Simulation summary

r2SCAN on r2SCAN+rVV10 geometries run on α-Al2O3 (0001) (hydroxylated, bridging OH: 15.3 nm⁻²), intact adsorbed SiF2, coverage = 0.73/nm2 finished: vacuum level with the adsorbate relative to that of the adsorbate-free surface = 0.86 eV